Simulation summary

crystal & symmetry & case & theory & remark & formation enthalpy [eV] \\
\hline
ZnMg$_{5}$O$_{6}$ & C2/m & neutral Vac$_\text{O}$ (next to 4 Mg and 2 Zn), 24-atom cell, μ$_{i}$ = μ$_{i}$(pure element) & MACE-MPA-0 (machine-learned potential) & - & 5.97 \\
Ge7Si3 & Cm & neutral Ge vacancy (site 3 of 4), 30-atom cell, Ge-rich & PBEsol & doubtful & 2.67 \\
AlGa$_{2}$N$_{2}$As & P3m1 & neutral Vac$_\text{As}$, 24-atom cell, μ$_{i}$ = μ$_{i}$(pure element) & PBEsol & - & -0.87 \\
Mg5Zn3O8 & P-1 & neutral Mg-on-Zn antisite (site 1 of 2), 32-atom cell, from the pure elements & PBE & - & -2.89 \\